Simulation summary

Compound & Space group & Case & Theory & Remark & Result \\
\hline
GaAl2N2P & P21 & +3% uniaxial strain along [100] & PBE & doubtful & mean electron effective mass 0.23 electron masses \\
LaPbAlTiO6 & F-43m & - & HSEsol & - & theoretical smallest direct gap 4.108 eV \\